Calculated properties

Compound  Case  Theory  Remark  Thermodynamically stable charge state for EF at the Si₀.₂₅Ge₀.₇₅ valence band maximum [e]  Stable charge state at the CBM of Si₀.₂₅Ge₀.₇₅ [e]
V_Ge near the interface of SiO₂ on strain-relaxed Si₀.₂₅Ge₀.₇₅(001)  in the Si₀.₂₅Ge₀.₇₅, 3.3 Å away from interface 2, site bonded to 3 germanium and 1 silicon atoms  hybrid DFT (HSE06)  one site in one model; shallow levels aren't counted; the defect moves or rebonds away from this site; a nearby site is lower; a lower state of another sort isn't counted; its rebonding leaves an atom further out short of a bond  0.00  -4